DFT results

crystal	symmetry	functional	remark	ΔE_mix vs. C2/m In2Ge2O7 and C2/m Y2Ge2O7 [meV per atom]
YInGe2O7	C2	HSE06 hybrid DFT	doubtful: it includes the strain energy of another functional's geometry	0.832